Computed values

A surface O atom (bonded to Ir, and to C of the adsorbate; 0.8 Å above the adsorbate-free surface's top heavy atom) beside intact adsorbed aniline on Ir(111), with a quarter layer of O in fcc hollows (2×2) (coverage 0.98 per nm²) was studied in r2SCAN+rVV10 (remark: a bond of the surface opens), where its bond length O-Ir equals 2.02 Å and its bond length O-C (to the adsorbate) equals 1.39 Å.